DFT results

1. YCdGa in P-6m2: r2SCAN meta-GGA mean atomic volume 22.3 Å^3/atom